| compound | space group | case | theory | remark | result |
|---|---|---|---|---|---|
| iridium | Fm-3m | freestanding 1.09 nm thick membrane with (110) surface orientation, made, 8 atomic layers thick, top surface covered by an ordered chlorine overlayer at 9.5 atoms nm⁻², T = 300 K, current ∥ [1-10] | PBEsol + non-self-consistent spin-orbit coupling on rescaled r²SCAN geometries | not checked against measurements; functionals differ widely on its moments; the adsorbed atoms are so close that they probably repel and overlap | ballistic conductance per width (Fermi level shifted by -0.2 eV) 16.3 G₀/nm; ballistic conductance per width (Fermi level shifted by -0.1 eV) 16.5 G₀/nm; ballistic conductance per width (Fermi level shifted by +0.1 eV) 19.9 G₀/nm; ballistic conductance per width (Fermi level shifted by +0.2 eV) 19.8 G₀/nm |
| amorphous SiO<sub>2</sub> surface with 4.1 OH groups per nm² | - | band of the rock of CH2 bonded to C and Si (mixed with the rock of CH3 bonded to C; one mode per cell) at the reacting site after the step O-H* + Si(nPr)Cl3 → O-Si(nPr)Cl2* + HCl, slab model with a cell area of 1.5 nm² | rev-vdW-DF2 | not checked against measurements; one small patch, and a learned potential made the glass; the product may have lower forms | infrared intensity (per cell, field normal to the surface) 0.3 km/mol |
| In-Ga-Zn oxide (amorphous, 10:1:1 metal atomic ratio) | - | Zn atom (neighbours O at 1.89, 1.93, 1.95 and 2.24 Å; nearest metal In at 2.99 Å), no defects, quench #2 | r²SCAN ΔSCF | not checked against measurements; a learned potential made the glass | core-level Zn 2p binding-energy shift (relative to its element's mean in the defect-free film) 0.09 eV |
| m-hafnium oxide | - | missing O atom complexed with In replacing Hf, charge 0, spin 1/2, on the O site with 3 Hf at a mean 2.08 Å, about C1 symmetry, nucleus: O with 2 Hf at 1.99 to 2.03 Å and 1 In at 2.21 Å, 2.21 Å from the atom with the most spin | r²SCAN on HSE06 geometries | this charge is never the stable one | quadrupole coupling eQVzz/h of ¹⁷O -1.91 MHz; net spin on the atom (in its Voronoi cell) 0.083 electrons |
| S at the Σ3(112)[1-10] symmetric tilt GB in fcc Cu | - | replacing Cu, 6.39 solute atoms per nm² | r²SCAN + Landauer transport | this method missed its lab check on pure metals' clean boundaries; may not be converged | specific resistance added to the clean boundary's 0.555 fΩ m²; specific resistance 0.660 fΩ m²; mean electron reflection probability 42.7 %; Landauer conductance per area 0.6462 ×10¹⁵ S/m² |
| La6Pd13Zn4 | Im-3m | r2SCAN structure | r²SCAN + SOC | - | mean Fermi velocity 3.80 ×10⁵ m/s |
| amorphous Si<sub>3</sub>N<sub>4</sub> surface with 4.3 NH<sub>2</sub> nm⁻² and 4.3 NH nm⁻² | - | reaction N-H* + Hf(MeCp)2Me2 → N-Hf(MeCp)2Me* + CH4 (Hf(MeCp)2Me2 = dimethylbis(methylcyclopentadienyl)hafnium) at a full inhibitor layer of acetylacetone (enol) (bound by Hacac + NH2* → C5H7O2* + NH3; 3.4 per nm²), supercell area 1.16 nm², p<sub>gas</sub> = 10 Pa | transition-state theory on rev-vdW-DF2//r²SCAN+rVV10 | not checked against measurements; from a constrained structure, not a true saddle; its edge-sharing tetrahedra may be unusually reactive; one patch of a glass that a learned potential made; the slab has a lower form; with estimated vibrations | log10 of the rate constant of the reaction from the adsorbed state in s⁻¹ (250 °C) -70.7 |
| interstitial oxygen in amorphous indium gallium zinc oxide (In:Ga:Zn = 1:3:2) | - | site relaxing to an O–O peroxide dimer in the 0 charge state, with neighbors Ga at 1.92 Å and Zn at 2.12 Å on one end, Ga at 1.89 Å and Zn at 2.00 Å on the other | r2SCAN | a learned potential made the glass; not checked against measurements, and a related check on crystals missed; a single hole may be bound too weakly; one site in one model | transition level below conduction band (0/-1) 0.70 eV; transition level below conduction band (-1/-2) 1.12 eV; transition level above valence band (0/-1) 0.93 eV; transition level above valence band (-1/-2) 0.51 eV |
| the reaction cyclo[C(CHCH3)CHCHCHCH]* → cyclo[C(CHCH2)CHCHCHCH]* + H* on Ru(0001) | - | - | harmonic transition-state theory on optB88-vdW//rev-vdW-DF2 | the same calculation in rev-vdW-DF2 missed its lab check on barriers | log10 of the forward rate constant in s⁻¹ (200 °C) 6.9; log10 of the forward rate constant in s⁻¹ (300 °C) 7.9; log10 of the forward rate constant in s⁻¹ (400 °C) 8.7; log10 of the backward rate constant in s⁻¹ (300 °C, per site at unit coverages) 4.9; log10 of the reaction probability per collision from the gas (300 °C) 0.0 |
| gas-phase dissociation Au(PMe3)⁻ (in loosely held pieces) → Au⁻ + PMe3 | - | - | ωB97M-V//ωB97X-D3(BJ) | not checked against measurements | dissociation energy at 0 K 0.42 eV |
| tetragonal (P42/nmc) ZrO2 with Y on 6.25% of the cation sites, Ti on 3.12% of the cation sites and compensating vacancies on 1.56% of the O sites | - | stress-free, one quasi-random Zr29Y2TiO63 cell | r2SCAN | the same calculation in r2SCAN+rVV10 missed its lab check | energy relative to the polar Pca21 phase -8.8 meV per formula unit |
| bare Si(100), with buckled dimers (p(2×2)) | - | one impact of a neutral 35 eV Ar atom, incident along the normal, aimed at a point 0.1 Å from the highest Si atom, on a line that passes 0.10 Å from Si at the top and 1.82 Å from Si 1.4 Å below the top, slab at 0 K, depths below the host's highest atom, negative above it | r²SCAN molecular dynamics | one trajectory, not a mean | kinetic energy of the projectile (at 81.6 fs) 0.41 eV; kinetic energy of the projectile (at 162.9 fs) 0.40 eV; kinetic energy of the projectile (at 240 fs) 0.79 eV; kinetic energy of the projectile (at 296.8 fs) 1.11 eV; kinetic energy of the projectile (at 350.8 fs) 1.15 eV |
| a single Mo adatom on two layers of pseudomorphic Ru on Rh(111) | - | - | transition-state theory on PBEsol | not checked against measurements; the added element's arrangement is assumed | rate per path of hopping in the easiest direction (25 °C) 170 s⁻¹; rate per path of hopping in the easiest direction (100 °C) 20000 s⁻¹; rate per path of hopping in the easiest direction (250 °C) 4.4e+06 s⁻¹; rate per path of hopping in the easiest direction (400 °C) 8.8e+07 s⁻¹ |
| sigma-3 [1-10] tilt boundary joining the (77-2) plane of one bcc Nb grain to the (1 1 10) plane of the other | - | - | PBEsol + Landauer transport | the same calculation in r2SCAN missed its lab check | specific resistance 0.529 fΩ m²; mean electron reflection probability (incident from the (77-2) grain) 49.4 %; mean electron reflection probability (incident from the (1 1 10) grain) 51.4 %; Landauer conductance per area 0.9514 ×10¹⁵ S/m² |
| Hf-for-Zr substitution at the (100)-plane 180° ferroelectric domain wall in o-phase (Pca2_1) ZrO<sub>2</sub> | - | no sign change of the tetragonal X<sub>2</sub>⁻ mode, polar layers in register, net charge 0, defect at fractional position (0, 0, 0) of the nonpolar parent, wall area 51 Å² per defect, wall migration by the shift-inside path (O stays in its cation tetrahedron) | HSE06 on r²SCAN+rVV10 geometries | not checked against measurements; depends on the cell's width | barrier for the same area of wall without the defect 0.210 eV |
| reaction CH<sub>3</sub>C(O)NCH<sub>2</sub>* + O* → CH<sub>3</sub>C(O)NCH* + OH* on the Co(0001) surface | - | - | rev-vdW-DF2 | not checked against measurements | reaction energy (each species adsorbed separately) 0.23 eV |
| wurtzite GaN with Lu on 8.33% of the cation sites | - | (0001) film at +3% biaxial strain, one quasi-random Ga44Lu4N48 cell, single domain | LDA | not checked against measurements | piezoelectric constant e33 1.60 C/m²; piezoelectric constant e31 -0.27 C/m²; piezoelectric constant e15 -0.15 C/m²; piezoelectric constant e31,f of a clamped film -0.81 C/m² |
| the gas-phase dissociative ionization e⁻ + AlMe2(NMe2) → AlMe2⁺ + NMe2 + 2 e⁻ | - | - | CCSD(T)//ωB97X-D3(BJ) | not checked against measurements | thermochemical threshold energy at 0 K 10.32 eV |
| aqueous cleavage of the Si-C bond of SiF-CH2 at a corner of the cage Si4(CH2)6, whose other corners bear H (a cluster model of SiC) by HF2⁻ | - | 3 additional explicit water molecules, 1 M etchant, direct pathway without an adduct, not the lowest path found | ωB97M-V/C-PCM//B3LYP-D4 | this method missed its lab check | Gibbs energy barrier at 25 °C (largest rise from the reactants or any minimum reached first) 172.6 kJ/mol |
| gaseous InF3(C2H4)⁺ | - | doublet, rearranged, cation of: (ethylene)trifluoroindium | ωB97X-D3(BJ) | - | shortest In-F distance 1.882 Å; shortest In-C distance 2.609 Å |
| gaseous GeCl3(O2CH)⁺ | - | doublet, cation of: trichloro(formato)germane | ωB97X-D3(BJ) | - | Hirshfeld charge on the Ge atom 0.56 e; least positive Hirshfeld charge on one Cl atom 0.02 e; most positive Hirshfeld charge on one Cl atom 0.12 e; Hirshfeld charge on the formato ligand 0.28 e; Hirshfeld spin population on the Ge atom 0.01; lowest Hirshfeld spin population on one Cl atom 0.00 |
| Si on Hf's site in a stack of amorphous HfO2 between Pt(111) electrodes | - | 3.2 Å from the electrode's outer plane at interface 1, in the amorphous HfO2, at a site bonded to 6 O, 9.9×10¹³ per cm² | r2SCAN | one site in one model; not checked against measurements | formation energy at the electrode's Fermi level (against Si and hcp Hf) 2.61 eV |
| monoclinic ZrO2 | P21/c | Te on O's site, on the O site with 3 Zr neighbours at a mean 2.09 Å, net spin 1 μB at charge +1 and 0 μB at charge 0 | r2SCAN | it has rearranged away from the named sites; one charge is never the lowest (negative U); the host also self-traps holes; such barriers missed their lab check, and real ones can be far lower | Marcus capture barrier (hole capture at charge 0) 0.28 eV |
| N-doped Si (Fd-3m, 3.12 at.% substitutional N, 1.5×10²¹ cm⁻³) | - | periodic dopant array, charge state q = 0, cell fixed to the undoped r2SCAN lattice, local symmetry 3m, no SOC | HSE06 on r²SCAN geometries | not checked against measurements; another form is close in energy, and other methods may prefer it | shift on doping of the lowest level into which the valence band edge splits (majority spin) -0.129 eV; spectral weight of the lowest level into which the valence band edge splits (majority spin) 56 %; shift on doping of the second-lowest level into which the valence band edge splits (majority spin) 0.185 eV; spectral weight of the second-lowest level into which the valence band edge splits (majority spin) 25 % |